Computed values

Calculations on an In atom (bonded to 5 O; 3.34 Å from the defect) at interstitial H (charge -1; as a hydroxyl; nearest metals Zn at 2.6 Å, In at 2.8 Å, Ga at 2.9 Å, Ga at 2.9 Å and In at 3.1 Å) in low-density amorphous InGaZnO4 (5.53 g/cm³) with HSE06 on r²SCAN geometries (remark: such values missed their lab check, which had only other elements; a learned potential made the glass; it may ionize in a larger cell; metals trap two of the electrons, and in HSE06 such forms are almost never as stable as charge +1) yield a quadrupole coupling C_Q of ¹¹⁵In of -362 MHz. With r²SCAN, we obtain for an In atom (bonded to 5 O; to 6 O without the defect; 3.70 Å from the defect) at interstitial H (charge +1; as a hydroxyl; nearest metals Zn at 2.3 Å, Zn at 2.4 Å, Ga at 2.5 Å, In at 2.9 Å and In at 2.9 Å) in non-crystalline In–Ga–Zn oxide with [In]:[Ga]:[Zn] = 2:1:3 (remark: such values missed their lab check, which had only other elements; a learned potential made the glass) a quadrupole coupling C_Q of ¹¹⁵In of 232 MHz and a field-gradient asymmetry η of 0.74. With LAK on r²SCAN geometries, we obtain for an In atom (bonded to 5 O and 1 H; to 6 O without the defect; 2.24 Å from the defect) at an O vacancy holding one H (charge -1; as H on metal; the missing O was bonded to 4 In; nearest metals In at 1.7 Å, In at 2.2 Å, In at 2.3 Å, In at 2.6 Å and In at 3.7 Å) in non-crystalline In–Ga–Zn oxide with [In]:[Ga]:[Zn] = 5:1:6 (remark: such values missed their lab check, which had only other elements; a learned potential made the glass; it may ionize in a larger cell; metals trap two of the electrons, and in HSE06 such forms are almost never as stable as charge +1) a quadrupole coupling C_Q of ¹¹⁵In of -172 MHz. Calculations on an In atom (bonded to 6 O at 2.14 to 2.30 Å) in a-In2O3 (pristine, quenched model 2) with HSE06 on r²SCAN geometries (remark: such values missed their lab check, which had only other elements; a learned potential made the glass) yield a quadrupole coupling C_Q of ¹¹⁵In of -151 MHz. Calculations on an In atom (bonded to 5 O; to 6 O without the defect; 2.24 Å from the defect) at an O vacancy (charge 0; the missing O was bonded to 3 In and 1 Zn; nearest metals Zn at 1.6 Å, In at 2.0 Å, In at 2.2 Å, In at 2.4 Å and In at 3.6 Å) in non-crystalline In–Ga–Zn oxide with [In]:[Ga]:[Zn] = 5:1:3 with LAK on r²SCAN geometries (remark: such values missed their lab check, which had only other elements; a learned potential made the glass; it may ionize in a larger cell) yield a quadrupole coupling C_Q of ¹¹⁵In of -211 MHz. With r²SCAN, we obtain for an In atom (bonded to 5 O; 2.06 Å from the defect) at an O vacancy (charge 0; the missing O was bonded to 3 In and 1 Ga; nearest metals In at 2.1 Å, In at 2.1 Å, Ga at 2.2 Å, In at 2.4 Å and In at 2.6 Å) in non-crystalline In–Ga–Zn oxide with [In]:[Ga]:[Zn] = 3:1:1 (remark: such values missed their lab check, which had only other elements; a learned potential made the glass; it may ionize in a larger cell) a quadrupole coupling C_Q of ¹¹⁵In of -207 MHz and a field-gradient asymmetry η of 0.82. With r²SCAN, we obtain for an In atom (with a share of the trapped electrons; neighbours O at 2.14, 2.24, 2.37, 2.41 and 2.47 Å; nearest metal In at 2.72 Å; 2.52 Å from the defect) at an O vacancy holding one H (charge -1; as H on metal; the missing O was bonded to 2 In and 2 Ga; nearest metals Ga at 1.9 Å, Ga at 2.4 Å, In at 2.5 Å, In at 2.6 Å and In at 2.7 Å) in a-InGaO (In:Ga = 1:2) (remark: such values missed their lab check, which had only other elements; a learned potential made the glass; metals trap two of the electrons, and in HSE06 such forms are almost never as stable as charge +1) a quadrupole coupling C_Q of ¹¹⁵In of -308 MHz and a field-gradient asymmetry η of 0.69. Calculations on an In atom (bonded to 6 O; 3.27 Å from the defect) at interstitial H (charge -1; as H on metal; nearest metals In at 1.8 Å, In at 1.9 Å, Zn at 3.1 Å, In at 3.3 Å and Ga at 3.3 Å) in non-crystalline In–Ga–Zn oxide with [In]:[Ga]:[Zn] = 4:1:1 with LAK on r²SCAN geometries (remark: such values missed their lab check, which had only other elements; a learned potential made the glass; usually not the lowest form at this charge) yield a quadrupole coupling C_Q of ¹¹⁵In of -115 MHz. Calculations on an In atom (bonded to 6 O; to 5 O without the defect; 4.00 Å from the defect) at an O vacancy holding one H (charge +1; as H on metal; the missing O was bonded to 3 Ga; nearest metals Ga at 2.0 Å, Ga at 2.2 Å, Ga at 2.7 Å, Ga at 3.0 Å and Ga at 3.3 Å) in a-InGaO (In:Ga = 1:5) with HSE06 on r²SCAN geometries (remark: such values missed their lab check, which had only other elements; a learned potential made the glass; includes a lasting rearrangement of the glass) yield a quadrupole coupling C_Q of ¹¹⁵In of 221 MHz. Calculations on an In atom (bonded to 4 O; 3.67 Å from the defect) at an O vacancy (charge 0; the missing O was bonded to 1 In, 1 Ga and 2 Zn; nearest metals In at 1.4 Å, Zn at 1.8 Å, Zn at 2.6 Å, Ga at 3.0 Å and Ga at 3.6 Å) in amorphous In-Ga-Zn oxide (In:Ga:Zn = 3:1:2) with r²SCAN (remark: such values missed their lab check, which had only other elements; a learned potential made the glass) yield a quadrupole coupling C_Q of ¹¹⁵In of 265 MHz and a field-gradient asymmetry η of 0.33. Calculations on an In atom (bonded to 5 O at 1.99 to 2.23 Å) in a-InZnO (In:Zn = 1:1) (pristine, quenched model 3) with r²SCAN (remark: such values missed their lab check, which had only other elements; a learned potential made the glass) yield a quadrupole coupling C_Q of ¹¹⁵In of -143 MHz and a field-gradient asymmetry η of 0.65. Calculations on an In atom (bonded to 5 O; 3.28 Å from the defect) at interstitial H (charge +1; as a hydroxyl; nearest metals Ga at 2.5 Å, Ga at 2.6 Å, In at 2.9 Å, In at 3.3 Å and Zn at 3.5 Å) in non-crystalline In–Ga–Zn oxide with [In]:[Ga]:[Zn] = 1:3:2 with HSE06 on r²SCAN geometries (remark: such values missed their lab check, which had only other elements; a learned potential made the glass; the sign means little, as η is near 1) yield a quadrupole coupling C_Q of ¹¹⁵In of 225 MHz. With r²SCAN, we obtain for an In atom (bonded to 5 O at 2.05 to 2.15 Å) in non-crystalline In–Ga–Zn oxide with [In]:[Ga]:[Zn] = 10:1:1 (pristine, quenched model 4) (remark: such values missed their lab check, which had only other elements; a learned potential made the glass) a quadrupole coupling C_Q of ¹¹⁵In of 197 MHz and a field-gradient asymmetry η of 0.34. Calculations on an In atom (bonded to 5 O; 3.82 Å from the defect) at an O vacancy (charge 0; the missing O was bonded to 3 In and 1 Ga; nearest metals Ga at 1.8 Å, In at 2.0 Å, In at 2.4 Å, In at 2.5 Å and Ga at 3.5 Å) in non-crystalline In–Ga–Zn oxide with [In]:[Ga]:[Zn] = 2:1:2 with HSE06 on r²SCAN geometries (remark: such values missed their lab check, which had only other elements; a learned potential made the glass) yield a quadrupole coupling C_Q of ¹¹⁵In of 206 MHz. With r²SCAN, we obtain for an In atom (bonded to 5 O; to 6 O without the defect; 3.09 Å from the defect) at interstitial H (charge +1; as a hydroxyl; nearest metals Ga at 2.4 Å, In at 2.6 Å, In at 2.9 Å, In at 2.9 Å and In at 3.1 Å) in amorphous In-Ga-Zn oxide (In:Ga:Zn = 3:2:1) (remark: such values missed their lab check, which had only other elements; a learned potential made the glass; includes a lasting rearrangement of the glass; the sign means little, as η is near 1) a quadrupole coupling C_Q of ¹¹⁵In of -274 MHz and a field-gradient asymmetry η of 0.92. Calculations on an In atom (bonded to 5 O at 2.09 to 2.17 Å) in non-crystalline In–Ga–Zn oxide with [In]:[Ga]:[Zn] = 2:1:1 (pristine, quenched model 1) with r²SCAN with semicore states (remark: such values missed their lab check, which had only other elements; a learned potential made the glass) yield a quadrupole coupling C_Q of ¹¹⁵In of 394 MHz. With LAK on r²SCAN geometries, we obtain for an In atom (bonded to 6 O at 2.10 to 2.38 Å) in a-InGaO (In:Ga = 2:1) (pristine, quenched model 2) (remark: such values missed their lab check, which had only other elements; a learned potential made the glass) a quadrupole coupling C_Q of ¹¹⁵In of -226 MHz. With LAK on r²SCAN geometries, we obtain for an In atom (bonded to 5 O; 3.52 Å from the defect) at an O vacancy holding two H (charge +2; as one H on metal and a hydroxyl; the missing O was bonded to 3 In; nearest metals In at 1.8 Å, In at 2.2 Å, In at 2.3 Å, In at 3.7 Å and In at 3.7 Å) in a-InGaO (In:Ga = 3:1) (remark: such values missed their lab check, which had only other elements; a learned potential made the glass) a quadrupole coupling C_Q of ¹¹⁵In of -273 MHz. With LAK on r²SCAN geometries, we obtain for an In atom (with a share of the trapped electrons; neighbours O at 2.02, 2.16, 2.38 and 2.53 Å; nearest metal In at 2.94 Å; 1.75 Å from the defect) at an O vacancy (charge 0; the missing O was bonded to 4 In; nearest metals In at 1.7 Å, In at 2.1 Å, In at 2.5 Å, In at 2.6 Å and Ga at 3.8 Å) in a-InGaO (In:Ga = 1:1) (remark: such values missed their lab check, which had only other elements; a learned potential made the glass; includes a lasting rearrangement of the glass) a quadrupole coupling C_Q of ¹¹⁵In of -411 MHz and a field-gradient asymmetry η of 0.44. Calculations on an In atom (bonded to 5 O and 1 H; to 6 O without the defect; 2.00 Å from the defect) at an O vacancy holding two H (charge 0; as two H on metals; the missing O was bonded to 3 In; nearest metals In at 2.1 Å, In at 2.1 Å, In at 2.1 Å, Ga at 3.2 Å and Zn at 3.7 Å) in non-crystalline In–Ga–Zn oxide with [In]:[Ga]:[Zn] = 1:2:1 with HSE06 on r²SCAN geometries (remark: such values missed their lab check, which had only other elements; a learned potential made the glass) yield a quadrupole coupling C_Q of ¹¹⁵In of 193 MHz. With r²SCAN, we obtain for an In atom (bonded to 5 O at 2.09 to 2.15 Å) in a-InZnO (In:Zn = 1:3) (pristine, quenched model 4) (remark: such values missed their lab check, which had only other elements; a learned potential made the glass) a quadrupole coupling C_Q of ¹¹⁵In of 131 MHz and a field-gradient asymmetry η of 0.52. Calculations on an In atom (bonded to 6 O at 2.05 to 2.38 Å) in a-InZnO (In:Zn = 5:1) (pristine, quenched model 1) with HSE06 on r²SCAN geometries (remark: such values missed their lab check, which had only other elements; a learned potential made the glass) yield a quadrupole coupling C_Q of ¹¹⁵In of -291 MHz.